First-principles data

Within r²SCAN, hexagonal Y2TiIr3 (No. 194) is found to have a field gradient Vzz (Ir) of 31.3 ×10²¹ V/m², a field gradient's asymmetry (Ir) of 0.31, a quadrupole coupling size (Ir) of 618 MHz and a highest NQR line (Ir) of 314 MHz.
Within r²SCAN, orthorhombic CeCu2Al5 (No. 71) is found to have a unscreened plasma energy of free electrons of 3.83 eV, a least unscreened plasma energy over polarisations of 3.42 eV, a lowest plasmon of 14.50 eV, a sunlight absorbed by an opaque piece of 38 %, a daylight through a 10 nm film of 13 % and a width of hyperbolic range of 0.00 eV.
Sr3Au2Ga4 (C2/m) was studied in r²SCAN, where its field gradient Vzz (Au) equals 38.2 ×10²¹ V/m², its field gradient's asymmetry (Au) equals 0.35, its quadrupole coupling size (Au) equals 505 MHz and its highest NQR line (Au) equals 257 MHz.
Y4Au2Zn (R-3m) was studied in r²SCAN, where its field gradient Vzz (Au) equals -0.54 ×10²¹ V/m², its field gradient's asymmetry (Au) equals 0.00, its quadrupole coupling size (Au) equals 7.18 MHz and its highest NQR line (Au) equals 3.59 MHz.
Within r²SCAN, the 193Ir Mössbauer spectrum of monoclinic Ca4IrGa (No. 15) is found to have a quadrupole splitting (Ir) of -5.85 mm/s, a field gradient Vzz (Ir) of -37.9 ×10²¹ V/m² and a field gradient's asymmetry (Ir) of 0.00.
monoclinic Pd4Au2Zn3 (No. 12) was studied in r²SCAN, where its field gradient Vzz (Au) equals -1.99 ×10²¹ V/m², its field gradient's asymmetry (Au) equals 0.37, its quadrupole coupling size (Au) equals 26.3 MHz and its highest NQR line (Au) equals 13.4 MHz.
Within r2SCAN+rVV10 and r2SCAN, rhombohedral BiInSe3 (No. 160) is found to have a hole polaron mass of 0.73 m_e.
MgPt3(SO4)6 (R3) (at 300 K) was studied in r²SCAN, where its frequency below which heat is carried (90%) equals 115 cm-1.
monoclinic Ag3OsBr2F6 (No. 12) was studied in r²SCAN, where its field gradient Vzz (Os) equals 4.86 ×10²¹ V/m², its field gradient's asymmetry (Os) equals 0.86, its quadrupole coupling size (Os) equals 101 MHz and its highest NQR line (Os) equals 56.4 MHz.
Within G0W0 from PBE, tetragonal LaCuOS (lanthanum copper oxysulfide) (No. 129) (structure from r2SCAN relaxation) is found to have a calculated least direct gap of 3.04 eV. As measured, it has an optical gap of 3.1 eV (reflectivity).
Within HSE06 + spin-orbit coupling, holes in rhombohedral CuInS2 (copper indium sulfide) (No. 160) is found to have a Seebeck coefficient at 600 K (doping 1e+18 per cm³) of -31 μV/K, a Seebeck coefficient at 600 K (doping 1e+19 per cm³) of 11 μV/K, a Seebeck coefficient at 600 K (doping 1e+20 per cm³) of 190 μV/K and a Seebeck coefficient at 600 K (doping 1e+21 per cm³) of 88 μV/K.
hexagonal W2Co3Si (No. 194) was studied in r²SCAN, where its shear modulus equals 181 GPa and its Young's modulus equals 455 GPa.
Within r²SCAN, RhPtIn4 (P4/mmm) is found to have a field gradient Vzz (Pt) of 0.65 ×10²¹ V/m² and a field gradient's asymmetry (Pt) of 0.00.
cubic Ca3Ir4Ge4 (No. 217) was studied in r²SCAN, where its quadrupole coupling size (Ir) equals 130 MHz and its highest NQR line (Ir) equals 64.9 MHz.
Within r2SCAN + spin-orbit coupling, tetragonal VPt9Al2 (No. 123) is found to have a magnetic anisotropy constant of 1.06 MJ/m³ and a magnetic anisotropy energy of 1.2 meV per magnetic atom.
hexagonal LaIr3Al2 (No. 191) was studied in r²SCAN, where its field gradient Vzz (Ir) equals -19.4 ×10²¹ V/m² and its field gradient's asymmetry (Ir) equals 0.92.